Calculated properties

Calculations on N-site O (site 1 of 8) in ordered Ta₀.₃₇₅Nb₀.₆₂₅N (P3m1) (x_O = 4.17%) with optB88-vdW yield a density of states within about 0.4 eV of the Fermi level of 0.091 states/eV per atom.